First-principles data

| Crystal | System | Method | Remark | Result |
|---|---|---|---|---|
| amorphous In-Ga-Zn oxide (In:Ga:Zn = 10:1:1) | In atom (bonded to 5 O; 3.65 Å from the defect) at an O vacancy holding one H (charge +1; as H on metal; the missing O was bonded to 3 In; nearest metals In at 2.0 Å, In at 2.3 Å, In at 2.4 Å, In at 3.1 Å and In at 3.6 Å) | r²SCAN | not checked against measurements; a learned potential made the glass; without the cell's charged background, about 0.2 eV higher per unit of positive charge; with the core hole its sign may differ | initial-state In 1s binding-energy shift (relative to its element's mean in the defect-free film) -0.02 eV; initial-state In 1s binding-energy shift (relative to the same atom without the defect) 0.12 eV |
| single Cu adatom at a B-type step on Cu(111) with Sn in every other edge site | - | transition-state theory on RPBE with r2SCAN+rVV10's prefactor | the same calculation in r2SCAN+rVV10 missed its lab check on barriers; the adatom is metastable, as it's lower once it enters or rearranges the surface; the added element's arrangement is assumed | rate per path of hopping along the step's foot (25 °C) 2.4e+07 s⁻¹; rate per path of hopping along the step's foot (100 °C) 2.5e+08 s⁻¹; rate per path of hopping along the step's foot (250 °C) 3.6e+09 s⁻¹; rate per path of hopping along the step's foot (400 °C) 1.6e+10 s⁻¹ |
| In-Ga-Zn oxide (amorphous, 1:4:1 metal atomic ratio) | In atom (neighbours O at 2.01, 2.11, 2.22, 2.34 and 2.37 Å; nearest metal Ga at 2.94 Å; 2.32 Å from the defect) at an O vacancy (charge +1; the missing O was bonded to 3 In and 1 Ga; nearest metals Ga at 1.9 Å, In at 2.3 Å, In at 2.6 Å, In at 2.6 Å and Ga at 3.2 Å) | HSE06 on r2SCAN geometries | a learned potential made the glass; this form is never the stable one in HSE06 | net s spin on the atom (in its PAW sphere) 0.028 electrons; net p spin on the atom (in its PAW sphere) 0.014 electrons; net d spin on the atom (in its PAW sphere) 0.005 electrons |
| Mo(CO)6 + O → Mo(CO)5 + CO2 reaction with all species adsorbed on Mo(321) | - | r2SCAN+rVV10//rev-vdW-DF2 | the same calculation in rev-vdW-DF2 missed its lab check; a lower path, on which other bonds change too, may exist | activation barrier from the separately adsorbed reactants 2.25 eV |
| amorphous InGaZnO4 (a-InGaZnO4) | O atom (bonded to 1 In and 3 Zn; 3.06 Å from the defect) at an O vacancy (charge 0; the missing O was bonded to 3 In; nearest metals In at 1.7 Å, In at 1.8 Å, In at 2.1 Å, Zn at 3.1 Å and In at 3.2 Å) | LAK on r2SCAN geometries | such values missed their lab check; a learned potential made the glass | quadrupole coupling C_Q of ¹⁷O -1.32 MHz |
| vacancy-compensated Ba-doped Pca2₁ HfO2, Ba on 3.12% of cation sites and vacancies on 1.56% of O sites | lattice-matched to the polar phase's (111) plane under 0% biaxial strain, own minimum-energy orientation, cation disorder from a single Hf31BaO63 SQS | r2SCAN+rVV10 | - | effective coordination number of Ba 6.9; mean bond length of Ba 2.589 Å; effective coordination number of Hf 6.7; mean bond length of Hf 2.128 Å; effective coordination number of O 3.3; mean bond length of O 2.128 Å |
| clean TiN(100) | intact adsorbed CoCp(CO)2, 0.86 nm⁻² coverage | r2SCAN on r2SCAN+rVV10 geometries | partly dissociated, with a bond stretched by over 18% | work function with the adsorbate 3.88 eV |
| gas-phase dissociation SnMe3(SiMe3) → SnMe3 + SiMe3 | - | r2SCAN-D4//ωB97X-D3(BJ) | not checked against measurements | bond dissociation energy at 0 K 2.70 eV |